First-principles data

DFT-r2SCAN run on ilmenite-type NaNbO3 (space group R-3) finished: calculated energy gap = 4.6 eV [lab value: NaNbO3 (Pbcm): band gap 3.48 eV]